Task: estimate the GGA-PBEsol result for CuAl3P2Se2 [P-4m2] (-1% biaxial strain in the (001) plane).
Answer: lowest optical phonon at the zone centre (negative if imaginary) 59.15 cm⁻¹

Q: What does SG4 give for LiSrP [P-6m2] ((11-20) in-plane biaxial strain of +1.2%)?
A: The lowest optical phonon at the zone centre (negative if imaginary) is 122.7 cm⁻¹.

Q: What does GGA-PBEsol give for Y2CuSn [P4/mmm]?
A: The lowest optical phonon at the zone centre (negative if imaginary) is 17.52 cm⁻¹.

Task: estimate the PET-MAD-S 1.6 (machine-learned potential) result for Ge5Si3C2 [R3m].
Answer: lowest optical phonon at the zone centre (negative if imaginary) 52.41 cm⁻¹

Task: estimate the DFT-LDA result for N3Cl [Cmc21].
Answer: lowest optical phonon at the zone centre (negative if imaginary) 70.66 cm⁻¹

Task: estimate the EAM (force field) result for PtPd2Cu [P4/mmm].
Answer: lowest optical phonon at the zone centre (negative if imaginary) 124.1 cm⁻¹

Task: estimate the HSE result for GeSi3 [P2/m] ((010) in-plane biaxial strain of -1%).
Answer: lowest optical phonon at the zone centre (negative if imaginary) 81.62 cm⁻¹

Q: What does DFT-LDA give for wurtzite InN [P63mc] (+3% shear strain between [1-100] and [0001])?
A: The lowest optical phonon at the zone centre (negative if imaginary) is 85.19 cm⁻¹.

Q: What does r²SCAN give for InGa3N3As [Cm]?
A: The lowest optical phonon at the zone centre (negative if imaginary) is 79.48 cm⁻¹.

Q: What does HSE give for IrNi2ZnB [P4/mmm]?
A: The lowest optical phonon at the zone centre (negative if imaginary) is 98.47 cm⁻¹.

Q: What does r²SCAN give for Rb3WO3F3 [R3]?
A: The lowest optical phonon at the zone centre (negative if imaginary) is 53.49 cm⁻¹, the mean electronic relative permittivity is 2.410, the long-wavelength refractive index (mean over directions) is 1.552 and the birefringence (extraordinary less ordinary index) is -0.058.

Task: estimate the GGA-PBEsol result for NaZnSb [P-6m2].
Answer: lowest optical phonon at the zone centre (negative if imaginary) 46.44 cm⁻¹